Computed values

(CH3)2NNH2 adsorbed on Mo(110) precovered with 1.7 PhEt per nm², 1.75 nm² cell, PhEt: ethylbenzene | rev-vdW-DF2 (remark: the search may have missed a lower arrangement of the layer) | shortest bond from adsorbate N to surface Mo: 2.29 Å | longest C-N bond length within the adsorbate: 1.48 Å | N-N bond length within the adsorbate: 1.47 Å